Calculated properties

FrPaO₃ [Pm3̄m] by r²SCAN → net spin moment 0.0 μB/atom
orthorhombic iridium monosilicide by r²SCAN → net spin moment 0.0 μB/atom